Computed values

Crystal & Method & Areal energy density of the interface [J/m^2] \\
\hline
Cd$_{2}$SeTe(001) contacted by PdZn & DFT-r2SCAN & 1.00 \\